| Crystal | Space group | Case | Functional | Remark | Result |
|---|---|---|---|---|---|
| PbZn5S4Te2 | R3 | - | SevenNet-l3i5 (machine-learned potential) | - | stiffness matrix element C44 13.91 GPa; Poisson's ratio (Voigt–Reuss–Hill average) 0.354; longitudinal acoustic velocity (polycrystalline average) 3.753 km/s; v_t (polycrystal) 1.786 km/s; Debye temperature Θ_D from the average sound velocity 203.3 K |
| BaIn6Pb2 | P4/mmm | - | HSE06 hybrid DFT | without LO-TO splitting | maximum zone-center phonon frequency (no LO-TO splitting) 109 1/cm |
| C6H16Al2Cl4N2 | P-1 | +1% uniaxial strain along [010], other dimensions held | rVV10 | - | E_strained − E_unstrained 0.114 meV/atom; uniaxial stress (tension positive) 0.280 GPa |
| LuSc2ZnN | #123 | - | MACE-MPA-0 (machine-learned potential) | - | lowest zone-center optical phonon frequency (negative if imaginary) 98.68 1/cm |
| Al3NO7 | #160 | - | r2SCAN meta-GGA | doubtful | harmonic average of the effective mass of holes over crystal directions 3.427 m_0 |
| LaKF4 | #123 | in the LaAgF4 lattice | HSE06 hybrid DFT | doubtful | harmonic average of the effective mass of holes over crystal directions 2.559 m_0 |
| Ca4N2HBr | #166 | - | PBEsol+D3 | - | Hill-averaged shear modulus G_H 43.33 GPa; isotropic Young's modulus in the Voigt–Reuss–Hill (VRH) scheme 105.2 GPa; stiffness matrix element C11 143.2 GPa; stiffness matrix element C12 39.09 GPa; stiffness matrix element C13 27.77 GPa |
| AgInVF6 | #216 | - | r2SCAN meta-GGA | - | mean atomic volume 17.1 Å3/atom |
| V2S3Se | P3m1 | - | r2SCAN+D3(BJ)+SOC | - | magnetic moment 0.32 μB per atom |
| ReCo3 | P63/mmc | - | optB88-vdW | doubtful: it includes the strain energy of another functional's geometry | ΔE_f -0.02 eV/atom |
| Nb5Mn | #123 | - | PET-OMat-S (machine-learned potential) | - | mean atomic volume 17.1 Å3/atom |
| As4SO7 | #2 | in the P4SO7 lattice | rev-vdW-DF2 | - | effective mass of electrons 1.42 m_0 |